When Bi2ScAlO6 in R3 is calculated with rSCAN, the mixing energy relative to BiAlO3 and BiScO3 in the R3c structure is 10.22 meV per atom.
When Ba2Au2Sn in Immm (-1.5% biaxial strain in the (100) plane) is calculated with hybrid DFT (HSE06), the theoretical band-gap energy is 0.00 eV.